DFT results

PBEsol predicts that Au2SbSi [R-3m] has a lowest optical phonon at the zone centre (negative if imaginary) of 87.36 cm⁻¹.
r2SCAN predicts that Cs2H4Pd [P42/mnm] (+3.6% strain along the [001] axis, no transverse cell relaxation) has an energy relative to the unstrained cell of 1.647 meV/atom and a uniaxial stress, positive in tension of 0.588 GPa.
LDA predicts that Zn6S3Se2Te [P-4m2] has a computed band gap of 0.99 eV.
evGW0@r2SCAN gives Ga2S3TeTl2 [P3m1] (under 1 GPa) a computed band gap of 0.67 eV.
PBE0 predicts that AlZn2SbSO5 [P1] has a computed band gap of 3.11 eV.
r2SCAN predicts that Ag5GaZr [P4/mmm] (remark: doubtful) has a resistivity from phonons at 300 K (in the basal plane) of 56.79 μΩ cm, a resistivity from phonons at 300 K (along c) of 68.78 μΩ cm, an electron-phonon coupling constant λ of 1.097 and an electrons' mean free path at 300 K of 2.154 nm.
r2SCAN predicts that Ba4Pt [Pm-3m] has a lowest optical phonon at the zone centre (negative if imaginary) of 41.74 cm⁻¹, an electron-phonon coupling constant λ of 0.192 and an electrons' mean free path at 300 K of 11.00 nm.
N12 gives AlN3ScY [P3m1] (+0.8% uniaxial deformation along [1-100]) a volume of 11.1 Å³/atom.
HSE06 predicts that Ga3AlN4 [R3m] has a lattice constant a of 3.157 Å, a lattice constant c of 30.94 Å, a density of 5.449 g/cm³, a mean distance to the nearest neighbour of 1.922 Å, a shortest distance from Ga to its first shell of neighbours of 1.938 Å and a longest distance from Ga to its first shell of neighbours of 1.959 Å.
PBEsol gives Al4CdP4Se [R3m] a birefringence (extraordinary less ordinary index) of 0.070.
HSE06 predicts that Si6TaWZr [Fmm2] (remark: doubtful: it includes the strain energy of another functional's geometry) has an energy of formation of -0.37 eV/atom.
RPA@r2SCAN predicts that GaHgIrRh [F-43m] has an energy of formation of -0.09 eV/atom.
HSE06 predicts that Si2Sn3 [I41/amd] has an elastic constant C44 of 44.18 GPa, a Poisson's ratio (Hill average) of 0.241, a Vickers hardness (empirical estimate) of 5.611 GPa, a longitudinal speed of sound in a polycrystal of 4.753 km/s, a transverse speed of sound in a polycrystal of 2.777 km/s and an elastic Debye temperature of 300.5 K.
r2SCAN predicts that Ti2GeN [P63/mmc] has a density of states within about 0.2 eV of the Fermi level of 0.501 states/eV per atom.
rVV10 predicts that C5P4 [R3c] (remark: without LO-TO splitting) has a top optical phonon of 1493 cm-1.
r2SCAN gives Ir4P4STe3 [R3] (biaxial ε∥ = -3%, (0001) plane) (remark: without LO-TO splitting) a top optical phonon of 426 cm-1.
HSE06 predicts that F2Ga2MoO8W [P-4m2] has an energy of formation of -2.12 eV/atom.
PBEsol gives LiPbRhTi [F-43m] a static permittivity of 35.9.
MACE-MPA-0 (machine-learned potential) predicts that YGaCO [R-3m] has a shear modulus (Hill average) of 68.00 GPa, a Young's modulus (Hill average) of 174.4 GPa, an elastic constant C11 of 220.7 GPa, an elastic constant C12 of 70.53 GPa, an elastic constant C13 of 95.23 GPa and an elastic constant C33 of 242.6 GPa.
PBEsol+D3(BJ) predicts that La3O2S [P-3m1] has an energy of formation of -2.80 eV/atom.
r2SCAN+rVV10 gives TaMoSe2Te2 [P3m1] (+1.6% biaxial strain in the (0001) plane, other dimensions held) a lowest optical phonon at the zone centre (negative if imaginary) of 18.56 cm⁻¹.
r2SCAN gives BaO3Pd [P63mc] a volume of 15.1 Å³/atom.
r2SCAN predicts that Ag2TeBr4I2 [I4/m] has a volume of 35.5 Å³/atom.
PET-OMAD-S (machine-learned potential) gives HgMg2Te5Zn2 [R3m] (under 0.5 GPa) a lowest optical phonon at the zone centre (negative if imaginary) of 14.82 cm⁻¹.